According to LDA on r²SCAN+rVV10 geometries, a free-standing (001) film of 12 cation layers cut from polar orthorhombic (Pca21) Hf0.5Zr0.5O2 (polar axis c, Hf and Zr in alternate planes, with 1 × (OH⁻ added on the positive face and H⁺ added on the negative face) per 26 Å² cell) (remark: not checked against measurements; rough, as the bare film leaves this phase) has an adsorption energy ΔE_ads of H2O on the bare slab, normalized per pair of surface charges added (negative if stabilizing) of -2.535 eV.

According to r²SCAN+rVV10, the reaction Ru(tmm)(CO)3 → Ru(tmm)(CO)2* + CO* (Ru(tmm)(CO)3 = tricarbonyl(trimethylenemethane)ruthenium) at a full inhibitor layer of diethyl sulfide (bound by Et2S → C4H9S* + ½ H2; 2.7 per nm²) on bare Cu(111) (1.48 nm² cell) (remark: not checked against measurements; the inhibitors move aside, over an unknown barrier; the top may be a constrained point on the way into the layer) has a transition-state energy relative to the separated reactants of 0.47 eV, an activation energy from the adsorbed state of 0.87 eV and a ΔE_TS, inhibited minus uninhibited surface, each at its best site of 1.23 eV.

Experimentally, SiC (4H, P63mc) has a defect level below the conduction band of 60 meV (for P, donor, hexagonal site) and a defect level below the conduction band of 53 meV (for P, donor, hexagonal site, electrical measurements). According to DD-RSH-CAM + a hydrogenic model with r²SCAN's band mass, P on Si's site in 4H-SiC [P63mc] (on the 2a site with 4 C neighbours at a mean 1.88 Å) (remark: this method missed its lab check) has a (1+/0) charge transition level above the VBM of 3.29 eV and a (1+/0) charge transition level below the CBM of 0.05 eV.

According to RPBE + transition-state theory with a kT/h prefactor, a near-interface C dangling bond with three Si back-bonds at Al2O3/4H-SiC(0001) (1.0 Å into the 4H-SiC from interface 2, the C face, (000-1), of 4H-SiC against Al2O3, total charge 0, reaction: C-H → bare C + H in a nearby bond) (remark: one path at one site in one model; the products have a lower arrangement; the same calculation in HSE06 missed its lab check) has a zero-point-corrected log10 of the reverse reaction rate in s⁻¹ at 125 °C of -1.2 and a zero-point-corrected log10 of the reverse reaction rate in s⁻¹ at 400 °C of 4.8.

According to r2SCAN meta-GGA, a Ga atom (bonded to 4 O; 3.91 Å from the defect) at an O vacancy (charge 0; the missing O was bonded to 2 Ga and 1 Zn; nearest metals Ga at 1.4 Å, Ga at 1.6 Å, Zn at 1.7 Å, Zn at 3.3 Å and Zn at 3.4 Å) in amorphous Ga-Zn oxide (Ga:Zn = 1:5) (remark: such values missed their lab check; a learned potential made the glass) has a ⁷¹Ga NMR quadrupolar coupling parameter C_Q of -19.9 MHz and an asymmetry parameter η of the electric field gradient tensor of 0.57.

At the r²SCAN+rVV10 level, the Cu_6 cluster supported on bare rutile TiO2(110) (adsorbed without reacting with the surface) (remark: this method missed its lab check; depends on the slab's thickness) shows an energy of the heaped or upright form less the flat-lying form of -0.05 eV.

According to r2SCAN meta-GGA, an H atom (of a hydroxyl; nearest O at 0.984 and 1.71 Å; its O has Ga at 1.96 Å (which has 4 O), Zn at 2.16 Å (4 O), Ga at 2.17 Å (5 O)) at interstitial H (charge -1; as a hydroxyl; nearest metals Zn at 2.3 Å, Ga at 2.3 Å, Ga at 2.5 Å, Ga at 2.6 Å and Zn at 2.9 Å) in glassy InGaZnO4 (remark: such values missed their lab check, which had only other elements; a learned potential made the glass; it may ionize in a larger cell; metals trap two of the electrons, and in HSE06 such forms are almost never as stable as charge +1) has a C_Q (e²qQ/h) of ²H of 0.234 MHz and an asymmetry parameter η of the electric field gradient tensor of 0.02.

At the DD-RSH-CAM level, Ni on Ga's site in zinc-blende GaP [F-43m] (remark: this method missed its lab check) shows a most positive thermodynamically stable charge state of 0.00 e and a lowest stable defect charge state of -1 e.

At the PW6B95-D3(BJ)//ωB97X-D3(BJ) level, the gas-phase ligand exchange TiF4 + AlH3 → TiHF3 + AlH2F (remark: not checked against measurements) shows a H(products) − H(reactants) at 298 K of 7.5 kJ/mol.

According to transition-state theory on RPBE//r²SCAN+rVV10, the ligand transfer F* + In(CH3)3 → CH3* + InF(CH3)2, which hands CH3 to a top Si atom (originally bonded to 3 O and 1 F) on (101) surface of α-cristobalite SiO2 with 4.9 F/nm² (cell area 1.63 nm²) (remark: r2SCAN+rVV10 missed its lab check on barriers) has a lg(r/s⁻¹) per free surface site at 150 °C, starting from the gas at a pressure of 1 Torr of -19.4, a lg(r/s⁻¹) per free surface site at 250 °C, starting from the gas at a pressure of 1 Torr of -15.9 and a lg(r/s⁻¹) per free surface site at 350 °C, starting from the gas at a pressure of 1 Torr of -13.4.

At the CCSD(T)//ωB97X-D3(BJ) level, the F⁻ + CoH2⁺ (rearranged) ion-pair channel of gas-phase CoH2F under electron impact (remark: not checked against measurements; some of this molecule's thresholds have a large triples correction; a ground state's spin is unsure; a species has a lower, rearranged form) shows a thermochemical threshold E_th(0 K) of 7.72 eV.

At the ωB97M-V//ωB97X-D3(BJ) level, the gas-phase dissociative ionization e⁻ + Ru(CO)4(N2) → Ru(CO)4⁺ + N2 + 2 e⁻ (remark: not checked against measurements; far from the other functionals) shows a thermochemical threshold E_th(0 K) of 7.44 eV.

According to r²SCAN+rVV10, lutetium-doped wurtzite Al0.83Sc0.17N (4.17% of cation sites) (σ = 0, single SQS configuration, Al38Sc8Lu2N48) has a mean Z* of Al normal to the c axis of 2.59 e, a Z*_33(Al), mean, with axis 3 along c of 2.72 e, a mean Z* of Lu normal to the c axis of 2.79 e, a Z*_33(Lu), mean, with axis 3 along c of 3.11 e, a mean Z* of Sc normal to the c axis of 3.01 e and a Z*_33(Sc), mean, with axis 3 along c of 3.23 e.

At the transition-state theory on r²SCAN+rVV10 level, the reaction Hf(NMe2)4 → C8H23HfN4* + H* (by C-H scission; Hf(NMe2)4 = tetrakis(dimethylamido)hafnium) on clean Mo(110) surface (in-plane cell area 1.12 nm², pressure of the gas 10 Pa) (remark: this method missed its lab check on sticking probabilities) shows a common logarithm of the net per-site reaction rate in s⁻¹ at 150 °C, competition from other reactions ignored of 4.1, a common logarithm of the net per-site reaction rate in s⁻¹ at 250 °C, competition from other reactions ignored of 4.1, a common logarithm of the net per-site reaction rate in s⁻¹ at 350 °C, competition from other reactions ignored of 4.0 and a common logarithm of the net per-site reaction rate in s⁻¹ at 450 °C, competition from other reactions ignored of 4.0.

At the LAK on r²SCAN geometries level, an In atom (bonded to 6 O at 2.09 to 2.23 Å) in amorphous phase of In-Ga-Zn-O with 5:1:3 cation stoichiometry (sample 3, generated by quenching, no defect introduced) (remark: such values missed their lab check, which had only other elements; a learned potential made the glass) shows a ¹¹⁵In C_Q of 149 MHz.

At the HSE06 (relaxed in HSE06) level, a-InGaZnO (In:Ga:Zn = 5:1:6) with one O atom replaced by N (site: O, original coordination: 4 Zn (1.91, 1.93, 1.94, 1.98 Å)) (remark: a learned potential made the glass; not checked against measurements, and a related check on crystals missed; one site in one model) shows an effective correlation energy U_eff of 0.35 eV.